First-principles data

Compound, Space group, System, Theory, Remark, Result
wurtzite Al0.75Sc0.25N with Mg on 8.33% of the cation sites and Si on 8.33% of the cation sites, -, "stress-free, one quasi-random Al28Sc12Si4Mg4N48 cell, uniform polarization reversal through the layered hexagonal structure", HSE06 on r2SCAN+rVV10 geometries, not checked against measurements, ferroelectric switching barrier 127.1 meV per formula unit
pristine (100) facet of Cu, -, "ordered monolayer of the phosphonic acid C6H2F5O3P (R-PO(OH)2 → RPO3H* + ½ H2, R = pentafluorophenyl), areal density 3.16 nm⁻², 2-molecule supercell", BEEF-vdW on rev-vdW-DF2 geometries, this kind of calculation missed its lab check; such changes were mostly too negative, ΔWF upon coating 0.13 eV
m-HfO2, -, "Sc_Hf–H_i pair, lowest-energy configuration for each charge state", HSE06, the pair may not be bound; it may have changed its form; not checked against measurements, "defect level E(0/-2) − Ev, (001) biaxial strain of -2% 4.448 eV"
pristine rhodium (111) substrate, -, "C atom (in CH3; bonded to 3 H, and to 3 Rh of the surface) of reacted AlMe2(OiPr) (split into C4H10AlO (on Rh) and CH3 (on Rh)), adsorbed at a surface density of 1.01 × 10¹⁴ per cm²", r2SCAN ΔSCF on r2SCAN+rVV10 geometries, not checked against measurements; other products may be lower, C 1s core-level shift vs. C bonded to 3 H and Al in gaseous AlMe2(OiPr) (adsorbate-free surface work function added) -0.36 eV
Ag at the coincidence interface of Mo(110) with TiN(001), -, "one solute atom per 0.84 nm², matched at 12:10 surface cells, rotated by 26.2°, TiN strained by -1.9% and -4.1%", GGA-PBEsol, "the same calculation in r2SCAN missed its lab check; an idealized interface, with no sites tried inside the TiN; the fracture surfaces are metastable", "Rice-Wang strengthening energy per solute atom (positive = strengthening, negative = embrittling), solute remaining on the TiN surface 1.01 eV"
antipolar Pbca phase of ZrO2 with Ba substituted on 6.25% of the cation sites and 3.12% of the O sites vacant for charge compensation, -, "on a (111) polar-phase template at +2% epitaxial strain, in its own energetically favored orientation, one Zr30Ba2O62 quasirandom configuration", r2SCAN+rVV10, not checked against measurements; the polar phase is strongly distorted, energy relative to the polar orthorhombic Pca2_1 film -5.9 meV per formula unit
"a-Si:H (10% H, H12Si108 cell)", -, "one Kr atom, at one cell's bottleneck, in a ring of 11 Si atoms, centred 1.74 Å from the nearest atom of the undisturbed glass, closest contact Kr to H 2.46 Å", PBE0-D3(BJ) on r2SCAN+rVV10 geometries, not checked against measurements; a learned potential made the glass; bonds of the glass change, "activation energy of permeability (peak of the lowest-barrier path across the glass, gas-phase reference) 4.50 eV; migration barrier from the lowest-energy site to the highest saddle point on the most favorable path through the glass 4.78 eV"
amorphous ternary oxide containing indium and gallium in a mole ratio of 1 to 5, -, "Ga atom (bonded to 4 O; 2.23 Å from the defect) at an O vacancy with two H 4.2 and 7.2 Å away (charge +2; as one H on metal and a hydroxyl; the missing O was bonded to 3 Ga; the metals nearest to the vacant site are Ga at 1.9 Å, Ga at 2.2 Å, Ga at 2.3 Å, Ga at 3.0 Å and Ga at 3.0 Å)", HSE06 on r2SCAN geometries, "such values missed their lab check; a learned potential made the glass; the sign means little, as η is near 1", C_Q (e²qQ/h) of ⁷¹Ga 10.6 MHz
amorphous indium gallium zinc oxide with an atomic ratio of In:Ga:Zn = 1:4:1, -, "Zn atom (bonded to 4 O; to 5 O without the defect; 3.86 Å from the defect) at an O vacancy (charge +2; the missing O was bonded to 3 Ga; nearest metals Ga at 2.3 Å, Ga at 2.3 Å, Ga at 2.9 Å, Zn at 3.0 Å and Ga at 3.0 Å)", r²SCAN, such values missed their lab check; a learned potential made the glass; includes a lasting rearrangement of the glass, ⁶⁷Zn NQCC (C_Q) 17.4 MHz; quadrupolar asymmetry 0.44
InAlP2 (P-4m2) containing 1.4×10²¹ C atoms/cm³ in place of 12.5% of the Al atoms, -, "ordered alloy host, neutral dopants in a periodic supercell, lattice fixed at undoped r2SCAN values, Cs site, without spin-orbit coupling", HSE06 on r2SCAN geometries, "not checked against measurements; another form is close in energy, and other methods may prefer it", total magnetic moment per dopant 1 μB; spin magnetic moment at the C site 0.34 μB; magnetic moment on the nearest neighbors of C 0.04 μB
a free-standing (110) film of 6 cation layers cut from rutile (P42/mnm) TiO2, -, "2×1 cell, bare, doped with 1 Ba for Ti and 1 O vacancy per 38 Å² cell, dopants in the middle layers", one-shot HSE06 on r2SCAN+rVV10 orbitals and geometries, not checked against measurements, solution energy (taking up rock-salt BaO and giving off rutile TiO2) 1.024 eV per Ba
gaseous ZnMe(SiMe3), -, name: methyl(trimethylsilyl)zinc, binary-encounter-Bethe (BEB) theory on G0W0 levels//ωB97X-D3(BJ), not checked against measurements, ⟨σ_ion v⟩ for Maxwellian electrons at kT_e = 2 eV 6.8e-16 m³/s; ⟨σ_ion v⟩ for Maxwellian electrons at kT_e = 3 eV 4.9e-15 m³/s; ⟨σ_ion v⟩ for Maxwellian electrons at kT_e = 5 eV 3e-14 m³/s; ⟨σ_ion v⟩ for Maxwellian electrons at kT_e = 10 eV 1.5e-13 m³/s
reaction Ni(tmeda)Cl2(g) + 4/21 O3(g) → Ni(s) + 6/7 tmeda(g) + 2/7 HCN(g) + 4/7 CO(g) + 2 HCl(g), -, tmeda: tetramethylethylenediamine, RPBE//rev-vdW-DF2, "this method missed its lab check, putting depositions too far uphill", electronic energy of reaction 0.13 eV; ΔG at 200 °C with each gas at 1 bar -2.14 eV; ΔG at 300 °C with each gas at 1 bar -2.54 eV; ΔG at 400 °C with each gas at 1 bar -2.94 eV
clean NiSi(010) slab (Miller indices referred to the Pnma cell with b shortest), -, "Cl atom (bonded to P) of intact adsorbed PCl3, adsorbed at a surface density of 0.89 × 10¹⁴ per cm²", r2SCAN+rVV10, "the thin slab distorts; the surface is metastable, as it has a lower form; at best metastable, as a reacted form is lower", r(Cl-P) 2.08 angstrom; height h above the top non-H atom of the adsorbate-free slab 3.8 angstrom
third transition state in the aqueous cleavage of the Si-O bond of Si(NH2)(OH)2-OSiH3 (a cluster model of silicon oxynitride) by OH⁻ with N(CH3)4⁺, -, "3 further explicit waters, etchant at 1 mol/L, its parts already together, associative path; at this point: H transfer", ωB97M-V/SMD//B3LYP-D4, -, Wiberg bond index of the Si–O bond to the leaving group 0.56; IAO charge on the central Si atom 1.82 e; leaving-oxygen IAO charge -1.04 e
[GeF2(OH)]⁻(aq), -, "trigonal pyramid, spin singlet", ωB97M-V/SMD//B3LYP-D4 with no outer waters, -, intrinsic atomic orbital partial charge on germanium 0.89 e; mean IAO ligand charge ⟨q(F)⟩ -0.66 e; sum of IAO atomic charges over the OH ligand -0.56 e; q_IAO(most positive H) 0.383 e
isolated AlN(10-10) slab of 6 cation planes built from the P6_3mc wurtzite phase, -, "3×2 lateral cell (92 Å²), no adsorbates, 1 substitutional Sc at Al sites, dopants in the film centre", r2SCAN+rVV10, not checked against measurements, "average bond-vector change from doping in the 1-from-surface cation layer, both-face mean 0.01 angstrom; average bond-vector change from doping in the 2-from-surface cation layer, both-face mean 0.01 angstrom; average bond-vector change from doping in the 3-from-surface cation layer, both-face mean 0.04 angstrom"
half-monolayer (2×1) phase of O in triply coordinated sites on W(110), -, "surface O atom (bonded to 3 W, and to Si of the adsorbate; 0.3 Å above the adsorbate-free surface's top heavy atom) beside the adsorbed product of the step SiMe3(NMe2) → SiMe3* + NMe2*, adsorbed at a surface density of 0.88 × 10¹⁴ per cm²", RPBE ΔSCF on r2SCAN+rVV10 geometries, "its lab check passed, but had no case like this; the product may have lower forms", "O 1s binding energy (referenced to the Fermi level, calibrated to one measured line) 531.73 eV"
a-Al2O3 on a-SiO2, -, O atom (bonded to 1 Si at 1.70 Å and 2 Al at 1.78 to 1.86 Å; 4.0 Å from the defect's centre; 0.6 Å into the amorphous Al2O3 from the interface) at an O vacancy with added 2 H (charge +4; 2.4 Å into the amorphous Al2O3 from the interface) in a stack, PBEsol ΔSCF on HSE06 geometries, atoms' shifts narrowly missed their lab check; one small model of the interface; includes a wider rearrangement of the stack; an unsure alignment; atoms move off their sites; the passivant doesn't stay bonded at the defect, "O 1s binding energy shift relative to the average inside the defect-free amorphous Al2O3 2.20 eV; oxygen 1s chemical shift excluding final-state screening, referred to the average photoemission line inside the amorphous Al2O3 film without the defect 1.98 eV; final-state contribution to the O 1s core-level shift relative to the mean line inside defect-free amorphous Al2O3 0.22 eV"
β-ZrF4(100) + 1 ZrF4 unit, -, "reaction Zr* + 4 F* + H2O(g) → ZrF3(OH)(g) + HF(g) at the added Zr atom (originally bonded to 6 F), surface unit cell of 1.54 nm²", HSE06-D3(BJ)//r2SCAN+rVV10, r2SCAN+rVV10 missed its lab check on which materials etch, ΔE_rxn per atom removed (overall reaction) 2.11 eV
amorphous indium gallium zinc oxide with an atomic ratio of In:Ga:Zn = 5:1:6, -, nearest metal to an H on metal at an O vacancy holding one H (charge -1; with two electrons trapped on metals), r2SCAN ΔSCF, "not checked against measurements; a learned potential made the glass; without the cell's charged background, about 0.2 eV higher per unit of positive charge; most sites may ionize in a larger cell; some sites aren't minima in HSE06; some sites include a lasting rearrangement of the glass; most sites are probably less stable than at charge +1", "ΔEB(Zn 2p) relative to the Zn average in the defect-free film (mean of 13 sites where the atom is Zn) 0.18 eV; ΔEB(Zn 2p) relative to the Zn average in the defect-free film (minimum of 13 Zn sites) -0.16 eV; highest Zn 2p core-level shift among 13 Zn sites, relative to the mean Zn 2p binding energy of the defect-free film 0.49 eV"
Si dangling bond (backed by two O and one Si) with P in place of the Si near the interface of SiO2 on Si(111), -, at a depth of 1.4 Å in amorphous SiO2 from interface 1, TASK, one site in one model; one charge is only metastable; the same calculation in HSE06 missed its lab check, (0/-1) charge transition level above the Si VBM 2.39 eV
"hydroxylated hexagonal La2O3(0001), with 10.0 OH per nm²", -, "reaction O-TaCl4* + H2O → O-TaCl3(OH)* + HCl (co-reactant's ligand exchange; following O-H* + TaCl5 → O-TaCl4* + HCl; the grafted Ta is bonded to two O of the surface; one surface proton has also moved), 1.20 nm² cell", r2SCAN+rVV10, that state lies past the path's highest saddle, ZPE correction to the adsorption energy of the unreacted adsorbed state 0.10 eV
B-Ta2O5, C2/c, "Mo on Ta's site, in the growth that favours it most, with chemical potentials relative to the elements of -1.09 eV for Mo and -4.25 eV for Ta", r2SCAN with HSE06 band edges, the defect may not keep this charge in a larger cell; not checked against measurements, defect formation energy at the valence band maximum (q = -5) 22.84 eV